Calculated properties

| Compound | Symmetry | Case | Theory | Remark | Result |
|---|---|---|---|---|---|
| B2 PdCu | - | - | RPBE + Boltzmann transport with electron-phonon scattering | the same calculation in r2SCAN missed its lab check on Hall coefficients for a constant mean free path; the functionals disagree on the Hall coefficient's sign | ordinary R_H at 295 K (low-field limit, negative if electron-like) -0.472 ×10⁻¹⁰ m³/C; 295 K carrier Hall mobility (phonon scattering only) 11 cm² V⁻¹ s⁻¹ |
| monoclinic Ni13In9 | C2/m | crystal structure from r²SCAN, cell edges b, c, a in order of increasing length | PBEsol + Boltzmann transport with a constant mean free path | the same calculation in r2SCAN missed its lab check | ordinary R_H at 295 K (low-field limit, directional average, negative if electron-like) -1.12 ×10⁻¹⁰ m³/C |